Calculated properties

| compound | system | theory | remark | result |
|---|---|---|---|---|
| clean Mo(110) surface | reaction MoO2Cl2 → MoOCl2* + O* at a full inhibitor layer of 3-hexyne (bound by hexyne → C6H9* + ½ H2; 3.3 per nm²), cell footprint 1.54 nm² | optB88-vdW//r2SCAN+rVV10 | not checked against measurements; from a constrained structure, not a true saddle; the top may be a constrained point on the way into the layer | transition-state energy (relative to the separated reactants) 0.31 eV; shift of the transition-state energy by the inhibitor (inhibited less uninhibited surface, each at its best site) 4.94 eV |
| hydroxyl-terminated α-Al₂O₃(0001), 15.3 bridging OH per nm² | reaction O-H* + Ir(acac)3 → O-Ir(acac)2* + Hacac (first ligand exchange), cell cross-section 1.37 nm² parallel to the surface | rev-vdW-DF2//r2SCAN+rVV10 | r2SCAN+rVV10 missed its lab check on barriers; a higher saddle may lie on the way; a structure isn't fully relaxed; crowded by its periodic images | transition-state energy (relative to the separated reactants) 0.50 eV |
| SiN:H (Si-rich, amorphous, H content 13 at.%, model Si₅₂N₅₆H₁₆) | reaction Si-N + NH3 → Si-NH2 + H-N of one molecule with one Si-N bond, a single 1.71 Å bond taken as typical, Si under attack has 1 Si–H and 3 Si–N bonds, leaving N bridges 3 Si with angles of 115° and 118° to the attacked bond | r2SCAN on r2SCAN+rVV10 geometries | barely checked against measurements; the glass is a bond-switching model; probably about 0.2 eV too low, to judge by coupled cluster on molecules; the attacked bond doesn't fully break; includes a lasting rearrangement of the glass | transition-state energy (relative to the free gas and the empty glass) 3.36 eV |
| OH-terminated amorphous HfO₂ (6.7 OH nm⁻²) | reaction O-[C6H11]* + MoCl5 → O-MoCl4* + [C6H11]Cl at a full inhibitor layer of 3-hexyne (bound by hexyne + H* → C6H11*; 2.5 per nm²), less one molecule per cell,, cell footprint 1.19 nm² | HSE06-D3(BJ)//r2SCAN+rVV10 | not checked against measurements; one patch of a glass that a learned potential made | transition-state energy (relative to the separated reactants) 0.32 eV; activation barrier (from the adsorbed state) 2.50 eV; reaction energy (from the separated reactants to the adsorbed products) -1.57 eV; reaction energy (from the separated reactants to the separated products) -1.18 eV |
| bare Ru(0001) | reaction Ru(dmbd)(CO)3 → Ru(dmbd)(CO)2* + CO* (Ru(dmbd)(CO)3 = tricarbonyl(2,3-dimethylbutadiene)ruthenium) at a full inhibitor layer of butanal (bound by butanal → C4H7O* + ½ H2; 3.8 per nm²), 1.57 nm² cell | rev-vdW-DF2//r2SCAN+rVV10 | not checked against measurements; an unconfirmed saddle; the inhibitors move aside, over an unknown barrier; the top may be a constrained point on the way into the layer | transition-state energy (relative to the separated reactants) 0.87 eV; activation barrier (from the adsorbed state) 1.37 eV |
| OH-terminated amorphous SiO₂ (4.1 OH nm⁻²) | reaction O-H* + MoO2Cl2 → O-MoO2Cl* + HCl at a full inhibitor layer of (dimethylamino)trimethylsilane (bound by SiMe3(NMe2) + H* → SiC3H9* + C2H7N; 2.8 per nm²), cell footprint 1.45 nm² | ωB97M-V//r2SCAN+rVV10 | not checked against measurements; one patch of a glass that a learned potential made; the slab has a lower form | transition-state energy (relative to the separated reactants) 0.68 eV; activation barrier (from the adsorbed state) 1.16 eV; reaction energy (from the separated reactants to the adsorbed products) -0.06 eV; reaction energy (from the separated reactants to the separated products) 0.13 eV |
| clean W(110) surface | reaction HfCl4 → HfCl3* + Cl* at a full inhibitor layer of iodoethane (bound by EtI → C2H4* + I* + ½ H2; 2.7 per nm²), less one molecule per cell,, cell footprint 1.48 nm² | rev-vdW-DF2//r2SCAN+rVV10 | not checked against measurements; a lower path may exist; from a constrained structure, not a true saddle; the inhibitors move aside, over an unknown barrier; the reference layer relaxed to a lower form; the top may be a constrained point on the way into the layer | transition-state energy (relative to the separated reactants) -0.49 eV; shift of the transition-state energy by the inhibitor (inhibited less uninhibited surface, each at its best site) 2.13 eV |
| amorphous Si₃N₄, surface groups: 4.3 NH₂/nm² + 4.3 NH/nm² | reaction N-H* + MoO2Cl2 → N-MoO2Cl* + HCl at a full inhibitor layer of HCOOH (bound by HCOOH + NH2* → CHO2* + NH3; 4.3 per nm²), less one molecule per cell,, cell footprint 1.16 nm² | r2SCAN+rVV10 | not checked against measurements; its edge-sharing tetrahedra may be unusually reactive; one patch of a glass that a learned potential made; the slab has a lower form | transition-state energy (relative to the separated reactants) 0.10 eV; activation barrier (from the adsorbed state) 1.25 eV; reaction energy (from the separated reactants to the adsorbed products) -0.58 eV; reaction energy (from the separated reactants to the separated products) -0.13 eV |
| clean Cu(111) surface | reaction [C2H5O]* + MoO2Cl2 → Cl* + [C2H5O]MoO2Cl at a full inhibitor layer of ethanol (bound by EtOH → C2H5O* + ½ H2; 4.7 per nm²), cell footprint 1.48 nm² | optB88-vdW//r2SCAN+rVV10 | not checked against measurements; a higher saddle may lie on the way | transition-state energy (relative to the separated reactants) -0.95 eV; activation barrier (from the adsorbed state) 0.62 eV |
| hydroxylated m-ZrO₂(1̄11) surface (4.5 bridging OH/nm²) | reaction O-H* + Hf(NMe2)4 → O-Hf(NMe2)3* + HNMe2 (Hf(NMe2)4 = tetrakis(dimethylamido)hafnium) at a full inhibitor layer of trimethoxy(propyl)silane (bound by Si(nPr)(OMe)3 + H* → SiC5H13O2* + CH4O; 2.3 per nm²), cell footprint 1.33 nm² | r2SCAN+rVV10 | not checked against measurements; from a constrained structure, not a true saddle | transition-state energy (relative to the separated reactants) 3.01 eV; activation barrier (from the adsorbed state) 3.68 eV; shift of the transition-state energy by the inhibitor (inhibited less uninhibited surface, each at its best site) 5.49 eV |
| OH-terminated 4H-SiC(0001) (one OH per surface Si atom) | reaction O-H* + MoCl5 → O-MoCl4* + HCl, cell footprint 0.98 nm² | HSE06-D3(BJ)//r2SCAN+rVV10 with a ωB97M-V cluster correction | r2SCAN+rVV10 missed its lab check on barriers; a higher saddle may lie on the way; on the hexagonally stacked one of this polytype's two terraces | transition-state energy (relative to the separated reactants) 0.15 eV |
| Si(100)-(2×1), with one H on each dimer atom | reaction Si-H* + Hf(NMe2)4 → Si-NMe2* + HfH(NMe2)3 (Hf(NMe2)4 = tetrakis(dimethylamido)hafnium) at a full inhibitor layer of butylphosphonic acid (bound by BuPO3H2 + H* → PC4H10O3* + H2; 5.1 per nm²), 1.18 nm² cell | rev-vdW-DF2//r2SCAN+rVV10 | not checked against measurements; a surface atom is drawn up, over an unknown barrier; from a constrained structure, not a true saddle; other bonds change too | transition-state energy (relative to the separated reactants) 5.05 eV; activation barrier (from the adsorbed state) 5.66 eV |
| clean Co(0001) surface | reaction Ru(tmm)(CO)3 → Ru(tmm)(CO)2* + CO* (Ru(tmm)(CO)3 = tricarbonyl(trimethylenemethane)ruthenium) at a full inhibitor layer of acetic acid (bound by AcOH → C2H3O2* + ½ H2; 6.8 per nm²), cell footprint 1.47 nm² | rev-vdW-DF2//r2SCAN+rVV10 | not checked against measurements; a structure isn't fully relaxed; a surface atom is drawn up, over an unknown barrier; from a constrained structure, not a true saddle; the inhibitors move aside, over an unknown barrier | transition-state energy (relative to the separated reactants) 3.12 eV; activation barrier (from the adsorbed state) 3.53 eV; shift of the transition-state energy by the inhibitor (inhibited less uninhibited surface, each at its best site) 5.52 eV |
| bare TiN(100) | reaction Ru(tmm)(CO)3 → Ru(tmm)(CO)2* + CO* (Ru(tmm)(CO)3 = tricarbonyl(trimethylenemethane)ruthenium) at a full inhibitor layer of ethanethiol (bound by EtSH → C2H5S* + ½ H2; 5.0 per nm²), 1.78 nm² cell | rev-vdW-DF2//r2SCAN+rVV10 | not checked against measurements; a higher saddle may lie on the way; from a constrained structure, not a true saddle | transition-state energy (relative to the separated reactants) 1.63 eV; shift of the transition-state energy by the inhibitor (inhibited less uninhibited surface, each at its best site) 1.93 eV |